DFT results

## SiO2 (amorphous, 4.1 surface OH per nm²), C atom (in C3H9HfNO; bonded to 3 H and N) of the adsorbed product of the step (O)2Hf(NEtMe)2* + H2O → (O)2Hf(NEtMe)(OH)* + HNEtMe (earlier: Hf(NEtMe)4 binds at O-H and loses NEtMe as HNEtMe, then the grafted group loses NEtMe as HNEtMe to another O-H), coverage 0.69 per nm²
r2SCAN ΔSCF on r2SCAN+rVV10 geometries results
remark: its lab check passed, but had no case like this; one small patch, and a learned potential made the glass; the surface is metastable, as it has a lower form; the product may have lower forms
core-level C 1s binding energy (from the vacuum level of the adsorbate-free surface, calibrated to one measured line): 290.95 eV